Computed values

crystal & symmetry & case & functional & result \\
\hline
ordered Sn$_{0.25}$Si$_{0.25}$Ge$_{0.5}$ & No. 156 & In substituting for Sn, 25% In-doped & PBEsol & lattice constant a 4.063 Å; lattice constant c 6.890 Å; mean distance from the doped site to its 4 nearest neighbours 2.565 Å; change in volume per atom -0.723 % \\
Mg3ZnO4 & Pm & neutral O vacancy (site 2 of 4), 32-atom cell & PBEsol & mean outward shift of the defect site's first shell of neighbours -0.051 Å; largest shift of a host atom 0.294 Å \\
Cu$_4$LaCaGe$_4$(010) slab & No. 12 & thickness t = 8.4 Å & PBE & mean distance to the nearest neighbour 2.567 Å; distance between the film's outermost nuclei 6.826 Å; shortest distance between two atoms 2.409 Å \\
ordered Hf$_{0.5}$Ti$_{0.5}$Sb$_{0.5}$P$_{0.5}$(11-20) slab & No. 186 & thickness t = 5.6 Å & PBE & mean distance to the nearest neighbour 2.484 Å; distance between the film's outermost nuclei 4.370 Å; shortest distance between two atoms 2.329 Å \\
CoIrGe$_2$ & No. 4 & - & PBEsol & bulk modulus 139 GPa \\
ordered AlSe$_{0.75}$S$_{0.25}$ & No. 156 & Pb substituting for Al (site 2 of 4), biaxial ε$_∥$ = +3% on (0001), doping level 1/16 & MACE-MPA-0+D3(BJ) (machine-learned potential) & substitution energy 1.04 eV \\
PdPtCo$_2$Si$_4$ & No. 6 & Zn substituting for Co (next to 2 Co, 2 Pt and 6 Si), 1/8 substitution & PET-OMat-S (machine-learned potential) & substitution energy 2.11 eV \\
ReTi$_2$B$_2$ & No. 127 & F substituting for B, 25% F-doped & rSCAN & density of states within about 0.4 eV of the Fermi level 0.270 states/eV per atom \\
BiSn$_2$GaAu$_2$ & No. 115 & - & PET-OMat-S (machine-learned potential) & volume 25.6 Å³/atom \\
CuCo(11-20) slab & No. 166 & thickness t = 5.0 Å & PBE+rVV10L & work function 4.49 eV \\
BN & - & (110) thin film, roughly 8 angstroms thick & PBEsol & lattice constant a 2.555 Å; lattice constant b 3.613 Å; mean distance to the nearest neighbour 1.511 Å; height between the outermost atoms 6.359 Å \\
ordered YPtSn$_{0.5}$Ge$_{0.5}$ & No. 115 & - & PBEsol & density of states within about 0.4 eV of the Fermi level 0.933 states/eV per atom; energy of mixing from YPtSn and YPtGe in the F-43m structure 12.50 meV/atom \\